DFT results

Crystal	Space group	System	Method	Closest separation of the Cl atom pair [Å]
Mg6Zn6S5ClSe6	Cm	close pair	DFT (PBE)	4.082